HISS run on diamond cubic Si (Fd-3m), Ge on Si's site next to interstitial C, net spin 0 μB at charge 0 and 1 μB at charge -1 (remark: this method missed its lab check) finished: acceptor ionization energy (0/-) = 1.26 eV, E_c − ε(0/-) = 0.16 eV
DD-RSH-CAM run on HfO2 (Pca2_1, orthorhombic), Fe interstitial defect (remark: a lower state may be missing; less sure for a partly filled d or f shell; an unsure finite-size correction; the carriers may be the host's own; a charge may not be stable; this method missed its lab check) finished: ε(6+/3+) − E_v = 0.47 eV, E_c − ε(6+/3+) = 6.66 eV
DFT (r2SCAN) run on MgO, Re incorporated on the Mg sublattice, N↑ − N↓ equivalent to 1 μB at q = +4 and 2 μB at q = +3 (remark: an unsure charge correction; one charge would lose its carrier to a band; this method missed its lab check) finished: ε(4+/3+) − E_v = -0.27 eV, E_c − ε(4+/3+) = 5.96 eV
HSE06 + a hydrogenic model with r2SCAN's band mass run on ordered Ga0.875Al0.125As (F-43m, cubic), Se incorporated on the As sublattice, ordered alloy, 16e site, 1 Al + 3 Ga neighbours at a mean 2.45 Å (remark: spin-orbit coupling matters here, and is left out; this method missed its lab check) finished: ε(+/0) − E_v = 1.48 eV, donor ionization energy (+/0) = 0.00 eV
DFT (r2SCAN) run on CaF2 (Fm-3m), interstitial H, net spin 0 μB at charge +1 and 1 μB at charge 0 (remark: one charge is never the lowest (negative U); this method missed its lab check) finished: ε(+/0) − E_v = 5.04 eV, donor ionization energy (+/0) = 2.99 eV
DFT (r2SCAN) run on ordered Hf0.5Zr0.5O2 (Pc, monoclinic), F incorporated on the O sublattice complexed with Ta incorporated on the Hf sublattice, alloy with ordered site occupancies, energetically preferred defect structure taken separately for each charge (remark: the pair may not be bound; its two charges lie on unlike sites or axes; not checked against measurements) finished: ε(+/2-) − E_v = 4.08 eV, pressure coefficient of ε(+1/-2) − E_V = 10 meV/GPa, pressure coefficient of the energy separation from the (+1/-2) level up to the CBM = 3 meV/GPa
DD-r2SCAN run on α-quartz SiO2, P incorporated on the Si sublattice complexed with a Si vacancy, N↑ − N↓ equivalent to 2 μB at q = +1 and 1 μB at q = 0 finished: ε(+/0) − E_v = 4.16 eV, donor ionization energy (+/0) = 6.42 eV
DFT (r2SCAN) run on AlN, Ge incorporated on the Al sublattice complexed with a N vacancy, N↑ − N↓ equivalent to 0 μB at q = -2 and 1 μB at q = -3 (remark: this method missed its lab check) finished: ε(2-/3-) − E_v = 4.15 eV, E_c − ε(2-/3-) = 0.75 eV